- the reaction Ru(CH2CHCHCH2)(CO)3* → Ru(CH2CHCHCH)(CO)3* + H* on Ru(0001) precovered with 7.5 NH per nm², 1.59 nm² cell: RPBE//rev-vdW-DF2 (remark: the layer has a lower arrangement that the search missed) transition-state level on the energy profile, with the gas-phase reactant as zero 0.97 eV